DFT results

At the DFT (PBEsol) level, SrNiSiGe2 (Fmm2) shows a volume per atom of 17.9 Å³/atom.

According to DFT (PBEsol), Zr3TiO8 (P-43m) (-0.8% biaxial strain in the (001) plane) has a strain-induced change in total energy of 1.895 meV atom⁻¹ and an average in-plane stress (tensile positive) of -3.582 GPa.

According to PET-OMat-S (machine-learned potential), Mo3In (Cmmm) has a lowest optical-branch frequency at the BZ center (negative for an imaginary mode) of -39.43 1/cm.

According to BEEF-vdW, Sc3S4 (C2/m) has a density of states N(E) averaged over approximately E_F ± 0.4 eV of 0.329 states/eV per atom.

At the PET-MAD-S 1.6 (machine-learned potential) level, Nb6IrSn (Pm-3) shows a formation energy per atom of -0.31 eV per atom.

According to WC, dreyerite (bismuth orthovanadate) (+1.6% (001) biaxial strain) has a theoretical band gap of 2.65 eV.

At the HSE06 hybrid DFT level, CsLiAu2F8 (Imm2) (remark: without LO-TO splitting) shows a highest optical phonon frequency at Γ of 634 1/cm.

According to r2SCAN+D3(BJ), In3Te4 (R-3m) (uniaxially strained by +0.75% along [1-100]) has a density of states N(E) averaged over approximately E_F ± 0.2 eV of 0.203 states/eV per atom, a strain-induced change in total energy of 0.336 meV atom⁻¹ and a σ_uniaxial (tensile > 0) of 0.417 GPa.

At the PET-OMAD-S (machine-learned potential) level, Ti3Te (Pm-3m) shows a formation energy per atom of -0.34 eV per atom.

At the DFT (PBEsol) level, SrAg2Te2 (P-3m1) shows an electron band mass of 0.09 m₀.

At the DFT (PBEsol) level, Zr2Ta3Al (Cmmm) shows a density of states N(E) averaged over approximately E_F ± 0.4 eV of 1.145 states/eV per atom, a G_VRH of 34.52 GPa, a modulus of elasticity (Hill average) of 96.15 GPa, a highest Γ-point phonon frequency of the simulation cell of 313.0 1/cm, a ν_H of 0.393 and a polycrystalline P-wave velocity of 4.181 km s⁻¹.

According to SevenNet-l3i5 (machine-learned potential), Ca2Ni3As (R-3m) (on the lattice of Ca2Rh3As) (remark: without LO-TO splitting) has a highest optical phonon frequency at Γ of 212 1/cm.